First-principles data

| compound | symmetry | method | V/N [Å³/atom] |
|---|---|---|---|
| HfRh₃B | #221 | mBEEF | 13 |